DFT results

BSF [P2$_1$/m, monoclinic], 600 K by r²SCAN+rVV10 -> lattice thermal conductivity κ$_L$ 2.9 W/(m K), isotopically pure lattice thermal conductivity 3.0 W/(m K), lattice thermal conductivity at a grain size of 100 nm 2.7 W/(m K), lattice thermal diffusivity (D$_{lat}$) 1.2 mm²/s, C$_V$/V 2.46 MJ/(m³ K), heat-capacity-weighted anharmonic linewidth (% of frequency) 6.1
SrGeS$_2$ [Pm, monoclinic] by r2SCAN (remark: signs depend on the cell's orientation) -> nonlinear optical coefficient d$_{12}$ -226 pm/V, nonlinear optical coefficient d$_{11}$ -53.6 pm/V, nonlinear optical coefficient d$_{32}$ -43.4 pm/V, nonlinear optical coefficient d$_{33}$ 29.6 pm/V, nonlinear optical coefficient d$_{31}$ -14.7 pm/V, nonlinear optical coefficient d$_{13}$ 14.0 pm/V